First-principles data

Task: estimate the HSE06 + Boltzmann transport with a constant mean free path result for Y3Pd2 (R-3) (cell and coordinates from the r²SCAN meta-GGA) (remark: the same calculation in r2SCAN missed its lab check; a lower, magnetic state may exist).
Answer: ordinary weak-field Hall coefficient at 295 K (negative if electron-like) (field along a) -0.286 ×10⁻¹⁰ m³/C, ordinary weak-field Hall coefficient at 295 K (negative if electron-like) (field along c) -1.58 ×10⁻¹⁰ m³/C and ordinary weak-field Hall coefficient at 295 K (negative if electron-like) (averaged over directions) -0.717 ×10⁻¹⁰ m³/C

Q: What does RPBE + Boltzmann transport with electron-phonon scattering give for AuCu3-type YIn3 (Pm-3m) (remark: the same calculation in r2SCAN missed its lab check on Hall coefficients for a constant mean free path)?
A: The ordinary weak-field Hall coefficient at 295 K (negative if electron-like) is -3.10 ×10⁻¹⁰ m³/C and the phonon-limited Hall mobility at 295 K is 20 cm²/(V s).

Task: estimate the HSE06 + Boltzmann transport with a constant relaxation time result for LaPdCd2 (Cmcm) (DFT-r2SCAN optimised structure, a0 < c0 < b0) (remark: the same calculation in r2SCAN missed its lab check on Hall coefficients for a constant mean free path; a component's sign depends on the scattering that is assumed; so anisotropic that a polycrystal's value can lie far from the mean).
Answer: ordinary weak-field Hall coefficient at 295 K (negative if electron-like) (field along a) -0.775 ×10⁻¹⁰ m³/C, ordinary weak-field Hall coefficient at 295 K (negative if electron-like) (field along b) 3.04 ×10⁻¹⁰ m³/C, ordinary weak-field Hall coefficient at 295 K (negative if electron-like) (field along c) 2.30 ×10⁻¹⁰ m³/C and ordinary weak-field Hall coefficient at 295 K (negative if electron-like) (averaged over directions) 1.52 ×10⁻¹⁰ m³/C

Task: estimate the PBEsol + Boltzmann transport with a constant mean free path result for NaLuPd6O8 (Pm-3) (cell and coordinates from the r²SCAN meta-GGA) (remark: the same calculation in r2SCAN missed its lab check; it has a gap, or nearly one, in some functional, so may be no metal).
Answer: ordinary weak-field Hall coefficient at 295 K (negative if electron-like) 0.997 ×10⁻¹⁰ m³/C

Task: estimate the PBEsol + Boltzmann transport with a constant mean free path result for ThSi2-type BaGe2 (I41/amd) (r2SCAN structure) (remark: the same calculation in r2SCAN missed its lab check).
Answer: ordinary weak-field Hall coefficient at 295 K (negative if electron-like) (field along a) -2.18 ×10⁻¹⁰ m³/C, ordinary weak-field Hall coefficient at 295 K (negative if electron-like) (field along c) 5.29 ×10⁻¹⁰ m³/C and ordinary weak-field Hall coefficient at 295 K (negative if electron-like) (averaged over directions) 0.310 ×10⁻¹⁰ m³/C

Task: estimate the r2SCAN + Boltzmann transport with a constant mean free path result for B2 LiAg (cell and coordinates from the r²SCAN meta-GGA) (remark: this method missed its lab check).
Answer: ordinary weak-field Hall coefficient at 295 K (negative if electron-like) -1.21 ×10⁻¹⁰ m³/C

Q: What does r2SCAN + Boltzmann transport with a constant mean free path give for BaMgSi (P4/nmm) (cell and coordinates from the r²SCAN meta-GGA) (remark: this method missed its lab check; its Fermi surface is small, so slight doping could change this greatly; the mean Hall coefficient's sign depends on the scattering that is assumed; the bands' parts of the mean Hall coefficient nearly cancel, so unequal scattering could change even its sign; so anisotropic that a polycrystal's value can lie far from the mean)?
A: The ordinary weak-field Hall coefficient at 295 K (negative if electron-like) (field along a) is -14.8 ×10⁻¹⁰ m³/C, the ordinary weak-field Hall coefficient at 295 K (negative if electron-like) (field along c) is 36.2 ×10⁻¹⁰ m³/C and the ordinary weak-field Hall coefficient at 295 K (negative if electron-like) (averaged over directions) is 2.22 ×10⁻¹⁰ m³/C.

Q: What does r2SCAN + Boltzmann transport with a constant relaxation time give for ZrTe3 (P21/m) (r²SCAN geometry, b < a < c setting) (remark: this method missed its lab check on Hall coefficients for a constant mean free path; without dispersion, so weakly bound layers or chains may lie too far apart; a component's sign depends on the scattering that is assumed; so anisotropic that a polycrystal's value can lie far from the mean; numerically unsure, as it hardly conducts in one direction)?
A: The ordinary weak-field Hall coefficient at 295 K (negative if electron-like) (averaged over directions) is -12.8 ×10⁻¹⁰ m³/C.

Task: estimate the LAK + Boltzmann transport with a constant relaxation time result for Mo2Ni6P3 (Pmmn) (DFT-r2SCAN optimised structure, a0 < c0 < b0) (remark: the same calculation in r2SCAN missed its lab check on Hall coefficients for a constant mean free path).
Answer: ordinary weak-field Hall coefficient at 295 K (negative if electron-like) (field along a) 0.775 ×10⁻¹⁰ m³/C, ordinary weak-field Hall coefficient at 295 K (negative if electron-like) (field along b) 7.25 ×10⁻¹⁰ m³/C, ordinary weak-field Hall coefficient at 295 K (negative if electron-like) (field along c) 3.60 ×10⁻¹⁰ m³/C and ordinary weak-field Hall coefficient at 295 K (negative if electron-like) (averaged over directions) 3.88 ×10⁻¹⁰ m³/C

Q: What does r2SCAN + Boltzmann transport with a constant mean free path give for orthorhombic PtSi (r²SCAN geometry, b < a < c setting) (remark: this method missed its lab check; the lattice has imaginary phonons at 295 K in one or more functionals; the mean Hall coefficient's sign depends on the scattering that is assumed; the bands' parts of the mean Hall coefficient nearly cancel, so unequal scattering could change even its sign)?
A: The ordinary weak-field Hall coefficient at 295 K (negative if electron-like) (field along a) is 1.37 ×10⁻¹⁰ m³/C, the ordinary weak-field Hall coefficient at 295 K (negative if electron-like) (field along b) is -4.18 ×10⁻¹⁰ m³/C, the ordinary weak-field Hall coefficient at 295 K (negative if electron-like) (field along c) is 0.551 ×10⁻¹⁰ m³/C and the ordinary weak-field Hall coefficient at 295 K (negative if electron-like) (averaged over directions) is -0.754 ×10⁻¹⁰ m³/C.

Q: What does LAK + Boltzmann transport with a constant mean free path give for SrHg2Sn2 (C2/m) (r2SCAN-optimized geometry with lattice parameters b < c < a) (remark: the same calculation in r2SCAN missed its lab check; a component's sign depends on the scattering that is assumed)?
A: The ordinary weak-field Hall coefficient at 295 K (negative if electron-like) (averaged over directions) is -2.00 ×10⁻¹⁰ m³/C.

Q: What does r2SCAN + Boltzmann transport with a constant relaxation time give for Re7B3 (P63mc) (r2SCAN structure) (remark: this method missed its lab check on Hall coefficients for a constant mean free path; a component's sign depends on the scattering that is assumed)?
A: The ordinary weak-field Hall coefficient at 295 K (negative if electron-like) (field along a) is -0.417 ×10⁻¹⁰ m³/C, the ordinary weak-field Hall coefficient at 295 K (negative if electron-like) (field along c) is -4.24 ×10⁻¹⁰ m³/C and the ordinary weak-field Hall coefficient at 295 K (negative if electron-like) (averaged over directions) is -1.69 ×10⁻¹⁰ m³/C.

Q: What does LAK + Boltzmann transport with a constant relaxation time give for NbNiB2 (Pnma) (r²SCAN geometry, b < a < c setting) (remark: the same calculation in r2SCAN missed its lab check on Hall coefficients for a constant mean free path; so anisotropic that a polycrystal's value can lie far from the mean)?
A: The ordinary weak-field Hall coefficient at 295 K (negative if electron-like) (field along a) is -13.5 ×10⁻¹⁰ m³/C, the ordinary weak-field Hall coefficient at 295 K (negative if electron-like) (field along b) is 4.06 ×10⁻¹⁰ m³/C, the ordinary weak-field Hall coefficient at 295 K (negative if electron-like) (field along c) is 0.583 ×10⁻¹⁰ m³/C and the ordinary weak-field Hall coefficient at 295 K (negative if electron-like) (averaged over directions) is -2.96 ×10⁻¹⁰ m³/C.

Q: What does HSE06 + Boltzmann transport with a constant mean free path give for RhGe (Pnma) (r²SCAN geometry, b < a < c setting) (remark: the same calculation in r2SCAN missed its lab check; a component's sign depends on the scattering that is assumed; so anisotropic that a polycrystal's value can lie far from the mean)?
A: The ordinary weak-field Hall coefficient at 295 K (negative if electron-like) (field along a) is 3.98 ×10⁻¹⁰ m³/C, the ordinary weak-field Hall coefficient at 295 K (negative if electron-like) (field along b) is -1.01 ×10⁻¹⁰ m³/C, the ordinary weak-field Hall coefficient at 295 K (negative if electron-like) (field along c) is 4.72 ×10⁻¹⁰ m³/C and the ordinary weak-field Hall coefficient at 295 K (negative if electron-like) (averaged over directions) is 2.56 ×10⁻¹⁰ m³/C.

Task: estimate the PBEsol + Boltzmann transport with a constant relaxation time result for tetragonal Nb4N3 (cell and coordinates from the r²SCAN meta-GGA) (remark: the same calculation in r2SCAN missed its lab check on Hall coefficients for a constant mean free path; a component's sign depends on the scattering that is assumed).
Answer: ordinary weak-field Hall coefficient at 295 K (negative if electron-like) (field along a) 0.299 ×10⁻¹⁰ m³/C, ordinary weak-field Hall coefficient at 295 K (negative if electron-like) (field along c) -0.605 ×10⁻¹⁰ m³/C and ordinary weak-field Hall coefficient at 295 K (negative if electron-like) (averaged over directions) -0.002 ×10⁻¹⁰ m³/C

Q: What does PBEsol + Boltzmann transport with a constant relaxation time give for La7Pd3 (P63mc) (cell and coordinates from the r²SCAN meta-GGA) (remark: the same calculation in r2SCAN missed its lab check on Hall coefficients for a constant mean free path)?
A: The ordinary weak-field Hall coefficient at 295 K (negative if electron-like) (field along a) is 3.25 ×10⁻¹⁰ m³/C, the ordinary weak-field Hall coefficient at 295 K (negative if electron-like) (field along c) is -11.3 ×10⁻¹⁰ m³/C and the ordinary weak-field Hall coefficient at 295 K (negative if electron-like) (averaged over directions) is -1.58 ×10⁻¹⁰ m³/C.